Calculated properties

formula & system & theory & result \\
\hline
aqueous [MoO2(O2)2]²⁻ & roughly pentagonal pyramidal, singlet, ligand bound by 4 O; ligand, in any protonation state: peroxide & B3LYP-D4/C-PCM with 12 explicit outer waters & average distance from molybdenum to the oxygen donor atoms of the ligand 2.008 Å; ⟨r(Mo–O$_{oxo}$)⟩ 1.737 Å; number of H-bonds donated to outer-shell waters 0.00; number of HOH···solute hydrogen bonds from the outer waters 9 \\
[MoO$_{2}$(H$_{3}$SiO$_{4}$)$_{2}$(H$_{2}$O)$_{2}$] dissolved in water & octahedral, singlet, ligand bound by 2 O, protonated at O ×6; ligand, in any protonation state: silicate & B3LYP-D4/C-PCM with 12 explicit outer waters & average distance from molybdenum to the oxygen donor atoms of the ligand 1.914 Å; ⟨r(Mo–O$_{oxo}$)⟩ 1.711 Å; average Mo–O$_{w}$ bond distance 2.369 Å; number of H-bonds donated to outer-shell waters 6; number of HOH···solute hydrogen bonds from the outer waters 5 \\
aqueous [MoO$_{2}$(O$_{2}$)(OH)]⁻ ion & roughly trigonal bipyramidal, singlet, ligand bound by 2 O; ligand, in any protonation state: peroxide & B3LYP-D4/C-PCM with 12 explicit outer waters & average distance from molybdenum to the oxygen donor atoms of the ligand 1.970 Å; ⟨r(Mo–O$_{oxo}$)⟩ 1.719 Å; average Mo–O distance to the hydroxo ligands 1.917 Å; number of H-bonds donated to outer-shell waters 1; number of HOH···solute hydrogen bonds from the outer waters 6 \\